Computed values

crystal	case	theory	remark	energy of the transition state relative to the neutral dangling bond alone and HCl in the gas [eV]
silicon dangling bond back-bonded to three carbon atoms near the interface of Al2O3 with the (0001) face of 4H-SiC	0.8 Å into the 4H-SiC from interface 1, the Si face, (0001), of 4H-SiC against Al2O3, total charge 0, reaction: Si• + HCl → Si-Cl + H	r2SCAN+rVV10	one path at one site in one model; a doubtful saddle; no saddle lies above both ends; not checked against measurements	0.60
SiO2 layer on Si0.5Ge0.5(001) strained to match silicon in-plane	Si dangling bond (backed by two Si and one Ge, a model of the Pb1 centre) near the interface, 1.0 Å into the Si0.5Ge0.5 from interface 1, total charge 0, reaction: Si• + HCl → Si-Cl + H	RPBE	one path at one site in one model; a route with other bond changes is lower; not checked against measurements	2.40